Computed values

At the B3LYP-D4/C-PCM with no outer waters level, [Y(C5H7O2)(OH)(H2O)5]+ (solvent: water) (square antiprismatic, singlet, ligand bound by 2 carbonyl O; ligand, in any protonation state: acetylacetonate) shows a shortest bond length from Y to the ligand's carbonyl O of 2.303 Å, a longest bond length from Y to the ligand's carbonyl O of 2.334 Å, a bond length from Y to hydroxide of 2.201 Å, a shortest bond length from Y to water of 2.443 Å and a longest bond length from Y to water of 2.500 Å.